Simulation summary

With RPBE ΔSCF on r2SCAN+rVV10 geometries, we obtain for a surface Mo atom (bonded to H and 10 Mo, and to Si of the adsorbate; level with the adsorbate-free surface's top heavy atom) beside reacted Si(nPr)(OMe)3 (split into C5H13O2Si (on Mo) and CH3O (on Mo)) on adsorbate-free Mo(110) (surface concentration Γ = 0.65 nm⁻²) (remark: its lab check passed, but had no case like this; other products may be lower) a core-level Mo 3d5/2 binding energy (from the Fermi level, calibrated to one measured line) of 227.62 eV and a core-level Mo 3d5/2 binding-energy shift (relative to the substrate's own line) of -0.28 eV.